First-principles data

## hexagonal MnCoGe in P63/mmc, +0.8% biaxial strain in the (10-10) plane
GGA-PBEsol results
volume per atom: 11.8 A^3/atom

## Ti₂Ta₂GeSi in P4mm, No. 99
r²SCAN results
volume per atom: 15.8 A^3/atom

## CsHSe₃ in P2₁, No. 4
HSE results
volume per atom: 33.8 A^3/atom

## ZnK₂GeO₄ in I-4, No. 82
r2SCAN+D3(BJ) results
volume per atom: 14.9 A^3/atom